Simulation summary

According to DFT-r2SCAN, In5SnSb3Te in P1 (uniaxially strained by -3.6% along [010], zero transverse strain) has an average nearest-neighbor distance of 2.785 angstrom, a distance from antimony to the closest atom in its first coordination shell of 2.787 angstrom and a distance from Sb to its farthest first-shell neighbor of 2.822 angstrom.

According to DFT-r2SCAN, Ni2C in P-62m (remark: doubtful) has an average nearest-neighbor distance of 1.946 angstrom.